First-principles data

transition-state theory on rev-vdW-DF2//r²SCAN+rVV10 run on O-terminated TiN(111) with 1 ML O on the sites of the next N layer and H on 1/3 of the O atoms, reaction Ru(tmm)(CO)3 → Ru(tmm)(CO)2* + CO (Ru(tmm)(CO)3 = tricarbonyl(trimethylenemethane)ruthenium), 10 Pa gas pressure, 0.93 nm² cell (remark: this method missed its lab check on sticking probabilities; a structure isn't fully relaxed; an approximate top, which may be no true saddle; with estimated vibrations) finished: Arrhenius activation energy referenced to the adsorbed state at 250 °C = 1.76 eV, log k (base 10, k in s⁻¹) for the surface reaction from the adsorbed state at 250 °C = -4.0, decadic logarithm of the reverse reaction rate constant, k in s⁻¹, at 250 °C = 5.5, log10 of the reaction probability per impingement at T = 250 °C = -16.5
TASK on r²SCAN+rVV10 geometries run on a shorted capacitor of tetragonal (P4mm) BaTiO3 (001) between Pt(001) electrodes, 25 cation planes thick, ending in TiO2, fcc Pt strained to fit the film, abrupt single-domain model (remark: the same calculation in HSE06 missed its lab check; carriers spilled into the film in r2SCAN+rVV10, so barriers and fields reflect a pinned band edge, not the interface) finished: Schottky barrier for electrons ΦBn (P away from the contact) = 0.49 eV, electron SBH at the interface on the head side of the polarization vector = -0.25 eV, EF − EV at the interface that the polarisation points away from = 2.12 eV, hole Schottky barrier height with polarization pointing toward the interface = 2.86 eV
PBEsol ΔSCF on r²SCAN+rVV10 geometries run on bare a-InGaZnO4, surface Zn atom (bonded to 3 O, and to O of the adsorbate; 1.6 Å below the adsorbate-free surface's top heavy atom) beside intact adsorbed hexafluoroacetylacetone (enol), surface coverage 0.86 nm⁻² (remark: its lab check passed, but had no case like this; one small patch, and a learned potential made the glass; at best metastable, as a reacted form is lower; a bond of the surface opens) finished: ΔBE(Zn 2p3/2) vs. the substrate peak = 0.17 eV
TASK run on oxygen vacancy with incorporated hydrogen near the interface between amorphous HfO2 and the amorphous In3GaZn2O8 beneath it, in the amorphous In3GaZn2O8, 0.5 Å away from interface 1 (remark: one site in one model; a metastable level in HSE06; the passivant doesn't stay bonded at the defect; the same calculation in HSE06 missed its lab check) finished: ε(+3/+2) − E_VBM, a-In3GaZn2O8 = 1.37 eV, ε(+2/+1) − E_VBM, a-In3GaZn2O8 = 0.26 eV
r²SCAN ΔSCF on r²SCAN+rVV10 geometries run on silanol-terminated SiO2 (α-cristobalite, (101) face) with 4.9 single ≡Si–OH sites per nm², O atom (in C4H12NO3Si; bonded to 2 O) of the adsorbed product of the step O-SiMe2(NMe2)* + O3 → O-SiMe2(NMeCH2-OOOH)* (earlier: SiMe2(NMe2)2 binds at O-H and loses NMe2 as HNMe2), surface coverage 0.61 nm⁻² (remark: its lab check passed, but had no case like this; the product may have lower forms) finished: initial-state contribution to the substrate-referenced oxygen 1s binding-energy shift = 3.34 eV
r²SCAN-D4//ωB97X-D3(BJ) run on the gas-phase dissociative ionization e⁻ + GaMe(Me-amd) → Ga(Me-amd) + CH3⁺ + 2 e⁻, Me-amd: N,N'-dimethylacetamidinato (remark: not checked against measurements) finished: thermochemical onset at 0 K = 11.46 eV
r²SCAN-D4//ωB97X-D3(BJ) run on gas-phase dissociative ionization e⁻ + Hf(SiMe3)Cl3 → Hf(SiMe3)Cl2⁺ (rearranged) + Cl + 2 e⁻ (remark: not checked against measurements) finished: thermochemical onset at 0 K = 11.59 eV
HSE06 run on Si, Sb_Si–V_Si center, charge 0, spin 1/2, about Cs symmetry, nucleus: Si with 4 Si at 2.36 Å, 5.92 Å from the atom with the most spin (remark: the ground state is unsure) finished: site spin magnetisation (Voronoi-cell integration) = 0.016 electrons, local s-channel spin population (PAW-sphere projection) = 0.001 electrons, net p-electron spin within the atom's projector augmented-wave sphere = 0.006 electrons, d contribution to the site's PAW-sphere spin magnetisation = 0.001 electrons
LAK on r²SCAN geometries run on amorphous oxide with a metal composition of In:Ga:Zn = 1:3:2, Ga atom (bonded to 4 O; 2.30 Å from the defect) at an O vacancy holding one H (charge -1; as H on metal; the missing O was bonded to 2 Ga and 1 Zn; nearest metals Zn at 1.2 Å, Ga at 1.8 Å, Ga at 2.2 Å, Zn at 3.1 Å and Zn at 3.6 Å) (remark: such values missed their lab check; a learned potential made the glass; metals trap two of the electrons, and in HSE06 such forms are almost never as stable as charge +1; includes a lasting rearrangement of the glass) finished: ⁷¹Ga quadrupole coupling C_Q (eQV_zz/h) = 14.1 MHz
ωB97M-V/SMD//B3LYP-D4 run on F⁻-mediated hydrolysis of the Ge–Si linkage in the SiGe model compound Ge(SiH3)(OH)2-SiH3 under aqueous conditions, 3 extra explicit H2O, [etchant] = 1 M, associative pathway (remark: this method missed its lab check) finished: Gibbs free energy of the reactant complex relative to the separated reactants at 25 °C = 18.0 kJ mol⁻¹, Gibbs free energy of the first transition state (Ge-O bond formation and 3 H transfers) relative to the separated reactants at 25 °C = 87.2 kJ mol⁻¹, ΔG(INT1, adduct) at 25 °C relative to separated reactants = 78.6 kJ mol⁻¹, Gibbs energy of the Ge–Si cleavage transition state (TS2) at 25 °C measured from the reactants at infinite separation = 133.2 kJ mol⁻¹, G_rel of intermediate 2 after bond scission and attachment of a new group to the center (25 °C, reference: separated reactants) = 128.5 kJ mol⁻¹, ΔG of the product complex vs. separated reactants (25 °C) = -10.6 kJ mol⁻¹
harmonic transition-state theory on r²SCAN+rVV10//rev-vdW-DF2 run on elementary step Ir(CO)2* + * → Ir(CO)* + CO* on Ir(111) (remark: the same calculation in rev-vdW-DF2 missed its lab check on barriers) finished: log10(kf/s⁻¹) at 200 °C = 10.0, log10(kf/s⁻¹) at 300 °C = 10.4, log10(kf/s⁻¹) at 400 °C = 10.7, 300 °C reverse rate constant per site at unit coverages, log10(k/s⁻¹) = 9.5
HSE06 ΔSCF on r²SCAN+rVV10 geometries run on bare α-Al2O3 (0001) substrate, B atom (bonded to 3 F, and to O of the surface) of intact adsorbed BF3, surface coverage 0.73 nm⁻² (remark: not checked against measurements; partly dissociated, with a bond stretched by over 18%) finished: B 1s BE shift from B with 3 bonded F neighbors in BF3 vapor = -3.27 eV
DD-PBE0 + transition-state theory with r²SCAN prefactors run on H interstitial in amorphous In-Ga-O (In:Ga = 3:1), per-site values, averaged (remark: a learned potential made the glass; not checked against measurements; in r2SCAN it would probably ionise first at some sites) finished: log10 of the jump rate in Hz at 100 °C, lowest-barrier H hop between metal neighbours, charge state -1 = 3.2, log10 of the jump rate in Hz at 250 °C, lowest-barrier H hop between metal neighbours, charge state -1 = 5.9, log10 of the jump rate in Hz at 400 °C, lowest-barrier H hop between metal neighbours, charge state -1 = 7.5
rev-vdW-DF2 run on Nb(CH3O)5* + H* → Nb(CH3O)4* + CH3OH* on Si-terminated NbSi2(10-12) (remark: this method missed its lab check; the barrier may be far too high, as the path may not begin at the reactant's lowest pose) finished: E_act vs. separately adsorbed reactants = 1.40 eV
CCSD(T)//ωB97X-D3(BJ) run on removal of one chlorine atom from an isolated RuCl(OH) molecule to leave Ru(OH) (remark: not checked against measurements) finished: bond dissociation energy at 0 K = 4.31 eV
LDA on r²SCAN+rVV10 geometries run on a shorted capacitor of polar (Pca21) Hf0.5Zr0.5O2 (001) between Mo(110) electrodes, 8 cation planes thick, ordered alloy, bcc Mo strained to fit the film, abrupt single-domain model, polarization counted from cubic fluorite, with Y in place of all the outermost cations and 1/2 O removed for each outermost cation at its top interface, polarized away from the top interface (remark: the same calculation in HSE06 missed its lab check) finished: Schottky barrier for electrons ΦBn (P away from the contact) = 2.62 eV, electron SBH at the interface on the head side of the polarization vector = 1.06 eV, EF − EV at the interface that the polarisation points away from = 1.34 eV, hole Schottky barrier height with polarization pointing toward the interface = 2.90 eV
ωB97M-V//ωB97X-D3(BJ) run on Ta(CF3)Cl4⁺(g) → Ta(CF3)Cl3⁺(g, rearranged) + Cl(g) (remark: not checked against measurements) finished: E_diss at 0 K = 1.28 eV
ωB97M-V/SMD//B3LYP-D4 with no outer waters and a literature proton hydration energy run on acid dissociation [Zn(C6H6O7)(H2O)3] ⇌ [Zn(C6H5O7)(H2O)3]⁻ + H⁺ in water, ligand, in any protonation state: citrate (remark: this method missed its lab check; the method's mean absolute error on like measurements is 4.1 log units) finished: acidity constant pK_a at 25 °C = 1.5, ΔrG⦵(25 °C) = 8.5 kJ mol⁻¹
PBE0-D3(BJ) run on gas-phase reaction Mg(OH)2 → Mg(OH) + OH finished: Mg-O bond length to the leaving ligand in the reactant = 1.774 Å, total Mayer-Wiberg bond order to the leaving ligand = 0.33, relaxed force constant of the cleaved bond, before cleavage = 203 N/m, QTAIM charge of the leaving ligand in the reactant = -0.88 e, electronic dissociation energy to frozen fragments = 438 kJ mol⁻¹
harmonic transition-state theory on rev-vdW-DF2 run on reaction cod* + O* → cyclo[CH2CH2CHCHCH2CHCHCH]* + OH* on Cu(111), cod: 1,5-cyclooctadiene (remark: this method missed its lab check on barriers) finished: lg(kf/s⁻¹) at 200 °C, site-normalised, unit coverages = 7.5, lg(kf/s⁻¹) at 300 °C, site-normalised, unit coverages = 8.3, lg(kf/s⁻¹) at 400 °C, site-normalised, unit coverages = 8.9, 300 °C reverse rate constant per site at unit coverages, log10(k/s⁻¹) = 7.1
r²SCAN+rVV10//rev-vdW-DF2 run on reaction H2* + Cl* → HCl* + H* on Mo/Si-terminated tetragonal MoSi2(110) (remark: not checked against measurements) finished: reaction energy with each species adsorbed separately = 1.38 eV
ωB97M-V//ωB97X-D3(BJ) run on gas-phase dipolar dissociation e⁻ + Rh(SiH3)(CO)3 → Rh(SiH3)(CO)2⁻ + CO⁺ + e⁻ (remark: not checked against measurements) finished: thermochemical onset at 0 K = 13.97 eV
binary-encounter-Bethe (BEB) theory on Hartree-Fock orbitals with an ωB97M-V threshold run on gaseous GeHF, name: fluorogermylene (remark: not checked against measurements) finished: electron impact energy at maximum σ_ion = 74 eV
rev-vdW-DF2 run on carbon interstitial in the subsurface region of Pd(100), C in its lowest-energy position at 2.15–4.3 Å depth, 1.6 atoms nm⁻² finished: lowest of the three vibrational frequencies of C (host atoms fixed) = 496 1/cm, vibrational wavenumber of C in the frozen host (intermediate mode of three) = 506 1/cm, C local vibrational mode (LVM) frequency, highest of three, host frozen = 509 1/cm